First-principles data

## tetragonal NaLuZn₂F₈ (I422)
HSE06 results
computed minimum direct band gap: 7.30 eV
bandgap calculated with spin–orbit coupling (SOC): 6.95 eV
computed SOC-corrected minimum direct gap: 7.28 eV

## Ac4CuO7 (C2/m)
HSE06 results
computed minimum direct band gap: 3.15 eV
bandgap calculated with spin–orbit coupling (SOC): 3.03 eV

## monoclinic C₁₁H₁₃F₃O₇ (P2₁)
HSE06 results
computed minimum direct band gap: 7.01 eV
bandgap calculated with spin–orbit coupling (SOC): 6.92 eV

## hexagonal Nd₃CuGeS₇ (P6₃)
r2SCAN results
remark: 4f levels left out
computed minimum direct band gap: 2.13 eV

## BiSc2SbO8 (Cmmm)
HSE06 results
computed minimum direct band gap: 2.15 eV
bandgap calculated with spin–orbit coupling (SOC): 2.19 eV
computed SOC-corrected minimum direct gap: 2.19 eV

## monoclinic Hg₃MoTe₂F₆ (C2/m)
HSE06 results
computed minimum direct band gap: 1.99 eV

## trigonal CdZrCl₆ (P3̄1m)
r2SCAN+rVV10 results
computed minimum direct band gap: 3.61 eV

## K3Mn2Cl2F5 (I4/mmm)
HSE06 results
computed minimum direct band gap: 5.57 eV

## orthorhombic PbGdCuSe₃ (Cmcm)
HSE06 results
computed minimum direct band gap: 2.11 eV
bandgap calculated with spin–orbit coupling (SOC): 1.66 eV

## monoclinic Na₂Y₂B₂TeO₁₀ (P2₁/c)
HSE06 results
computed minimum direct band gap: 5.07 eV
bandgap calculated with spin–orbit coupling (SOC): 5.04 eV
computed SOC-corrected minimum direct gap: 5.08 eV

## AgCuO2 (P21/c)
HSE06 results
computed minimum direct band gap: 1.37 eV
bandgap calculated with spin–orbit coupling (SOC): 0.96 eV
computed SOC-corrected minimum direct gap: 1.36 eV

## triclinic CoSb₂S₂O₄F₁₂ (P1̄)
HSE06 results
computed minimum direct band gap: 4.38 eV
bandgap calculated with spin–orbit coupling (SOC): 4.37 eV

## antifluorite K₂PdCl₆
HSE06 results
computed minimum direct band gap: 2.27 eV
bandgap calculated with spin–orbit coupling (SOC): 2.23 eV

## trigonal KNaCmF₆ (P3̄)
HSE06 results
computed minimum direct band gap: 2.20 eV
bandgap calculated with spin–orbit coupling (SOC): 2.09 eV

## monoclinic K₂Sn₃Br₈ (C2/m)
HSE06 results
computed minimum direct band gap: 3.36 eV
bandgap calculated with spin–orbit coupling (SOC): 3.16 eV
computed SOC-corrected minimum direct gap: 3.30 eV

## monoclinic InSbO₄ (P2₁/c)
HSE06 results
computed minimum direct band gap: 2.74 eV
bandgap calculated with spin–orbit coupling (SOC): 2.74 eV
computed SOC-corrected minimum direct gap: 2.74 eV

## cubic Rb₂CoF₆ (Fm3̄m)
HSE06 results
computed minimum direct band gap: 4.00 eV

## tetragonal Na₂NpGeO₆ (P4₂/m)
r2SCAN+U results
computed minimum direct band gap: 2.57 eV
bandgap calculated with spin–orbit coupling (SOC): 2.25 eV

## monoclinic RbFeInF₆ (C2)
HSE06 results
computed minimum direct band gap: 2.93 eV

## InPSe2S2 (P1)
HSE06 results
computed minimum direct band gap: 3.09 eV
bandgap calculated with spin–orbit coupling (SOC): 2.87 eV

## triclinic CoV₅(PO₄)₆ (P1)
HSE06 results
computed minimum direct band gap: 0.70 eV

## trigonal Mg₃Nb₆O₁₁ (P3̄m1)
GW (G0W0 from r2SCAN) results
computed minimum direct band gap: 1.66 eV
quasiparticle weight at the valence band maximum: 0.75
Z(CBM): 0.75
bandgap calculated with spin–orbit coupling (SOC): 1.18 eV
computed SOC-corrected minimum direct gap: 1.66 eV

## AgPdF4 (I4/mcm)
HSE06 results
computed minimum direct band gap: 0.85 eV

## tetragonal Na₃ReF₈ (I4/mmm)
HSE06 results
computed minimum direct band gap: 3.92 eV